Simulation summary

YPd₅Sn in P4/mmm, #123; DFT-r2SCAN; cell volume per atom 18.0 Å³/atom